First-principles data

1. baddeleyite-type HfO<sub>2</sub>, lanthanum-tantalum pair (La<sub>Hf</sub>–Ta<sub>Hf</sub>), lowest-energy configuration for each charge state: r2SCAN (remark: not checked against measurements) minimum principal component of the elastic dipole tensor for q = 0 (positive = expansive) 8.0 eV, middle principal value of the elastic dipole tensor P<sub>ij</sub> at q = 0 (positive = expands the crystal) 15.8 eV, elastic dipole tensor, max. principal value (q = 0, > 0 for expansion) 19.3 eV
2. alpha-Al<sub>2</sub>O<sub>3</sub> in R-3c, hafnium-hafnium pair (Hf<sub>Al</sub>–Hf<sub>Al</sub>), lowest-energy configuration for each charge state: r2SCAN (remark: the spin is unsure; the supercell may bias an open shell's anisotropy; not checked against measurements) minimum principal component of the elastic dipole tensor for q = 0 (positive = expansive) 28.7 eV, middle principal value of the elastic dipole tensor P<sub>ij</sub> at q = 0 (positive = expands the crystal) 35.2 eV, elastic dipole tensor, max. principal value (q = 0, > 0 for expansion) 46.8 eV
3. 2H-AlN, beryllium-yttrium pair (Be<sub>Al</sub>–Y<sub>Al</sub>), lowest-energy configuration for each charge state: DD-r2SCAN (remark: not checked against measurements) lowest diagonal component of the elastic dipole tensor in its principal axes, for charge state -1 and a Fermi level at the valence band edge (positive if it swells the crystal) 0.9 eV, intermediate principal double-force moment of the defect (elastic dipole, positive = expansive), charge -1, Fermi level at the top of the valence band 17.9 eV, largest elastic dipole eigenvalue at charge -1, Fermi energy at the valence-band maximum (positive if the lattice expands) 20.0 eV
4. rhombohedral perovskite AlLaO<sub>3</sub>, nickel incorporated on the aluminum sublattice (Ni<sub>Al</sub>), lowest-energy configuration for each charge state: HSE06 (remark: rough, as the host's stress is far from linear; not checked against measurements) lowest diagonal component of the elastic dipole tensor in its principal axes, for charge state +1 and a Fermi level at the valence band edge (positive if it swells the crystal) -1.7 eV, intermediate principal double-force moment of the defect (elastic dipole, positive = expansive), charge +1, Fermi level at the top of the valence band -0.7 eV, largest elastic dipole eigenvalue at charge +1, Fermi energy at the valence-band maximum (positive if the lattice expands) -0.7 eV
5. cubic Y2O3 in Ia-3, Ca on Y's site next to N on O's site, in its lowest form at each charge: DD-r2SCAN (remark: the supercell may bias an open shell's anisotropy; not checked against measurements) lowest diagonal component of the elastic dipole tensor in its principal axes, for charge state +1 and a Fermi level at the valence band edge (positive if it swells the crystal) -2.8 eV, intermediate principal double-force moment of the defect (elastic dipole, positive = expansive), charge +1, Fermi level at the top of the valence band 4.4 eV, largest elastic dipole eigenvalue at charge +1, Fermi energy at the valence-band maximum (positive if the lattice expands) 9.9 eV
6. zircon (ZrSiO<sub>4</sub>), antimony interstitial (Sb<sub>i</sub>), ground-state configuration along the migration path: HSE06 (remark: not checked against measurements) lowest diagonal component of the elastic dipole tensor in its principal axes, for charge state +3 and a Fermi level at the valence band edge (positive if it swells the crystal) 22.3 eV, intermediate principal double-force moment of the defect (elastic dipole, positive = expansive), charge +3, Fermi level at the top of the valence band 33.3 eV, largest elastic dipole eigenvalue at charge +3, Fermi energy at the valence-band maximum (positive if the lattice expands) 41.9 eV
7. wurtzite GaN, boron-zinc pair (B<sub>Ga</sub>–Zn<sub>Ga</sub>), lowest-energy configuration for each charge state: HSE06 (remark: not checked against measurements) minimum principal component of the elastic dipole tensor for q = 0 (positive = expansive) -11.5 eV, middle principal value of the elastic dipole tensor P<sub>ij</sub> at q = 0 (positive = expands the crystal) -7.3 eV, elastic dipole tensor, max. principal value (q = 0, > 0 for expansion) 1.1 eV
8. monoclinic ZrO2 in P21/c, La on Zr's site next to Ta on Zr's site, in its lowest form at each charge: DD-r2SCAN (remark: the supercell may bias an open shell's anisotropy; not checked against measurements) lowest diagonal component of the elastic dipole tensor in its principal axes, for charge state -1 and a Fermi level at the valence band edge (positive if it swells the crystal) 9.2 eV, intermediate principal double-force moment of the defect (elastic dipole, positive = expansive), charge -1, Fermi level at the top of the valence band 14.9 eV, largest elastic dipole eigenvalue at charge -1, Fermi energy at the valence-band maximum (positive if the lattice expands) 19.7 eV
9. 4H-SiC, nitrogen-nitrogen pair (N<sub>C</sub>–N<sub>i</sub>), lowest-energy configuration for each charge state: r2SCAN (remark: the pair may not be bound; not checked against measurements) lowest diagonal component of the elastic dipole tensor in its principal axes, for charge state +2 and a Fermi level at the valence band edge (positive if it swells the crystal) 2.5 eV, intermediate principal double-force moment of the defect (elastic dipole, positive = expansive), charge +2, Fermi level at the top of the valence band 7.3 eV, largest elastic dipole eigenvalue at charge +2, Fermi energy at the valence-band maximum (positive if the lattice expands) 23.7 eV
10. beta-Ga<sub>2</sub>O<sub>3</sub> in C2/m, beryllium-vacancy pair (Be<sub>Ga</sub>–V<sub>O</sub>), lowest-energy configuration for each charge state: HSE06 (remark: not checked against measurements) lowest diagonal component of the elastic dipole tensor in its principal axes, for charge state -1 and a Fermi level at the valence band edge (positive if it swells the crystal) -12.4 eV, intermediate principal double-force moment of the defect (elastic dipole, positive = expansive), charge -1, Fermi level at the top of the valence band -1.6 eV, largest elastic dipole eigenvalue at charge -1, Fermi energy at the valence-band maximum (positive if the lattice expands) 3.1 eV
11. bixbyite In<sub>2</sub>O<sub>3</sub> in Ia-3, nitrogen-zirconium pair (N<sub>O</sub>–Zr<sub>In</sub>), lowest-energy configuration for each charge state: DD-r2SCAN (remark: not checked against measurements) minimum principal component of the elastic dipole tensor for q = 0 (positive = expansive) 1.1 eV, middle principal value of the elastic dipole tensor P<sub>ij</sub> at q = 0 (positive = expands the crystal) 1.3 eV, elastic dipole tensor, max. principal value (q = 0, > 0 for expansion) 2.6 eV
12. ZB InP, beryllium interstitial (Be<sub>i</sub>), ground-state configuration along the migration path: r2SCAN (remark: a rival form or path lies close; this method missed its lab check) lowest diagonal component of the elastic dipole tensor in its principal axes, for charge state +2 and a Fermi level at the valence band edge (positive if it swells the crystal) 3.4 eV, intermediate principal double-force moment of the defect (elastic dipole, positive = expansive), charge +2, Fermi level at the top of the valence band 3.4 eV, largest elastic dipole eigenvalue at charge +2, Fermi energy at the valence-band maximum (positive if the lattice expands) 8.2 eV
13. rutile GeO<sub>2</sub> in P4<sub>2</sub>/mnm, palladium incorporated on the germanium sublattice (Pd<sub>Ge</sub>), lowest-energy configuration for each charge state: DD-r2SCAN (remark: not checked against measurements) minimum principal component of the elastic dipole tensor for q = 0 (positive = expansive) 4.9 eV, middle principal value of the elastic dipole tensor P<sub>ij</sub> at q = 0 (positive = expands the crystal) 5.5 eV, elastic dipole tensor, max. principal value (q = 0, > 0 for expansion) 10.6 eV
14. Cu<sub>2</sub>O in Pn-3m, chlorine-vacancy pair (Cl<sub>O</sub>–V<sub>Cu</sub>), lowest-energy configuration for each charge state: r2SCAN (remark: the supercell may bias an open shell's anisotropy; not checked against measurements) lowest diagonal component of the elastic dipole tensor in its principal axes, for charge state -1 and a Fermi level at the valence band edge (positive if it swells the crystal) -6.6 eV, intermediate principal double-force moment of the defect (elastic dipole, positive = expansive), charge -1, Fermi level at the top of the valence band -6.5 eV, largest elastic dipole eigenvalue at charge -1, Fermi energy at the valence-band maximum (positive if the lattice expands) -4.2 eV
15. alpha-quartz SiO2 in P3221, S on O's site next to interstitial H, in its lowest form at each charge: r2SCAN (remark: not checked against measurements) lowest diagonal component of the elastic dipole tensor in its principal axes, for charge state +1 and a Fermi level at the valence band edge (positive if it swells the crystal) 1.4 eV, intermediate principal double-force moment of the defect (elastic dipole, positive = expansive), charge +1, Fermi level at the top of the valence band 2.6 eV, largest elastic dipole eigenvalue at charge +1, Fermi energy at the valence-band maximum (positive if the lattice expands) 9.1 eV
16. B4 ZnO, platinum interstitial (Pt<sub>i</sub>), ground-state configuration along the migration path: HSE06 (remark: a rival form or path lies close; the supercell may bias an open shell's anisotropy; not checked against measurements) lowest diagonal component of the elastic dipole tensor in its principal axes, for charge state +1 and a Fermi level at the valence band edge (positive if it swells the crystal) 17.0 eV, intermediate principal double-force moment of the defect (elastic dipole, positive = expansive), charge +1, Fermi level at the top of the valence band 18.8 eV, largest elastic dipole eigenvalue at charge +1, Fermi energy at the valence-band maximum (positive if the lattice expands) 26.1 eV
17. beta-Si<sub>3</sub>N<sub>4</sub>, titanium-hydrogen pair (Ti<sub>Si</sub>–H<sub>i</sub>), lowest-energy configuration for each charge state: DD-r2SCAN (remark: the supercell may bias an open shell's anisotropy; not checked against measurements) minimum principal component of the elastic dipole tensor for q = 0 (positive = expansive) 9.0 eV, middle principal value of the elastic dipole tensor P<sub>ij</sub> at q = 0 (positive = expands the crystal) 21.3 eV, elastic dipole tensor, max. principal value (q = 0, > 0 for expansion) 22.4 eV
18. ordered Hf<sub>0.5</sub>Zr<sub>0.5</sub>O<sub>2</sub> in Pc, tungsten-yttrium pair (W<sub>Hf</sub>–Y<sub>Hf</sub>), ordered phase of the alloy, minimum-energy defect configuration at each q: HSE06 (remark: the supercell may bias an open shell's anisotropy; not checked against measurements) lowest diagonal component of the elastic dipole tensor in its principal axes, for charge state -1 and a Fermi level at the valence band edge (positive if it swells the crystal) 2.9 eV, intermediate principal double-force moment of the defect (elastic dipole, positive = expansive), charge -1, Fermi level at the top of the valence band 6.4 eV, largest elastic dipole eigenvalue at charge -1, Fermi energy at the valence-band maximum (positive if the lattice expands) 9.9 eV
19. c-Si, gallium-tin pair (Ga<sub>Si</sub>–Sn<sub>Si</sub>), lowest-energy configuration for each charge state: HSE06 (remark: the pair may not be bound) lowest diagonal component of the elastic dipole tensor in its principal axes, for charge state -1 and a Fermi level at the valence band edge (positive if it swells the crystal) 8.5 eV, intermediate principal double-force moment of the defect (elastic dipole, positive = expansive), charge -1, Fermi level at the top of the valence band 9.1 eV, largest elastic dipole eigenvalue at charge -1, Fermi energy at the valence-band maximum (positive if the lattice expands) 9.1 eV
20. rutile SnO<sub>2</sub>, gold interstitial (Au<sub>i</sub>), ground-state configuration along the migration path: HSE06 (remark: not checked against measurements) lowest diagonal component of the elastic dipole tensor in its principal axes, for charge state +1 and a Fermi level at the valence band edge (positive if it swells the crystal) 12.9 eV, intermediate principal double-force moment of the defect (elastic dipole, positive = expansive), charge +1, Fermi level at the top of the valence band 18.0 eV, largest elastic dipole eigenvalue at charge +1, Fermi energy at the valence-band maximum (positive if the lattice expands) 34.3 eV